DFT results

Calculations on Mo_Si in 4H-SiC (space group P6₃mc) (4H polytype, quasi-cubic (k) Si site, charge +2, no free-carrier scattering, 1e20 defects/cm³, averaged over directions) with HSE06 (partly with r2SCAN force constants) + T-matrix and Boltzmann transport (remark: the same calculation in r2SCAN missed its lab check on dopants that give free carriers; the defect's scattering is probably a little low; from a small supercell, whose images affect the defect strongly) yield a lattice thermal conductivity κL at 300 K including only the force-constant perturbation of the defect of 301 W/m-K.